Computed values

- InGaZnO4 glass, oxygen vacancy: HSE06 (remark: this method failed its lab check; a learned potential made the glass; often metastable) site-to-site standard deviation of the ε(+2/0) transition level relative to the valence band maximum 0.26 eV
- HfSiO4 glass, carbon at the oxygen position: HSE06 (remark: this method failed its lab check; a learned potential made the glass) site-to-site standard deviation of the ε(+2/+1) transition level relative to the valence band maximum 0.22 eV, site-to-site standard deviation of the ε(+1/0) transition level relative to the valence band maximum 0.32 eV, site-to-site standard deviation of the ε(0/-1) transition level relative to the valence band maximum 0.59 eV, site-to-site standard deviation of the ε(-1/-2) transition level relative to the valence band maximum 0.52 eV, site-to-site standard deviation of the ε(+1/-1) transition level relative to the valence band maximum 0.37 eV, site-to-site standard deviation of the ε(0/-2) transition level relative to the valence band maximum 0.39 eV
- amorphous TiO2, Cd on Ti's site: HSE06 (remark: this method failed its lab check; a learned potential made the glass) site-to-site standard deviation of the ε(0/-2) transition level relative to the valence band maximum 0.15 eV
- Si3N4 glass, bromine interstitial: HSE06 (remark: this method failed its lab check in oxides; a learned potential made the glass) site-to-site standard deviation of the ε(+1/0) transition level relative to the valence band maximum 0.44 eV, site-to-site standard deviation of the ε(0/-1) transition level relative to the valence band maximum 0.34 eV, site-to-site standard deviation of the ε(+1/-1) transition level relative to the valence band maximum 0.38 eV